First-principles data

* rhombohedral CoTcF6 (R-3): r²SCAN+U mean Bader basin volume (Co) 9.1 Å³, mean Bader basin volume (Tc) 10.5 Å³, mean Bader basin volume (F) 14.2 Å³
* cubic BaB6 (Pm-3m): r2SCAN elastic constant (C11) 397 GPa, elastic constant (C12) 26.1 GPa, elastic constant (C44) 115 GPa
* monoclinic Tl2PmTbSe4 (P2/m): r²SCAN+rVV10 shifted to the HSE06 gap refractive index at long wavelengths 2.74, electronic permittivity 7.48, refractive index at 589 nm 3.00, birefringence at long wavelengths 0.067, birefringence at 589 nm 0.087, onset of direct absorption at 1 per μm 2.73 eV
* cubic Na6SrBr8 (Fm-3m): r²SCAN+rVV10 volume 28.0 Å³/atom
* Sc2ZrRu3Si3 (Amm2): r2SCAN mean Bader basin volume (Sc) 10.0 Å³, mean Bader basin volume (Zr) 12.9 Å³, mean Bader basin volume (Ru) 19.4 Å³, mean Bader basin volume (Si) 16.3 Å³
* monoclinic Ba2AuZn6Ga (C2/m): r2SCAN mean Bader basin volume (Ba) 29.3 Å³, mean Bader basin volume (Au) 28.0 Å³, mean Bader basin volume (Zn) 19.5 Å³, mean Bader basin volume (Ga) 24.3 Å³
* RbGdSiSe4 (P21): r²SCAN+rVV10 electrons per atom (filled shells, Rb 4p) 6.0, band centre from the valence band top (filled shells, Rb 4p) -10.36 eV, electrons per atom (filled shells, Gd 5d) 1.7, electrons per atom (filled shells, Gd 4f) 7.1, band centre from the valence band top (filled shells, Gd 4f) -4.59 eV, electrons per atom (filled shells, Si 3p) 2.3
* tetragonal YSc2Rh3 (P4/mmm): r2SCAN mean Bader basin volume (Y) 14.2 Å³, mean Bader basin volume (Sc) 10.2 Å³, mean Bader basin volume (Rh) 23.7 Å³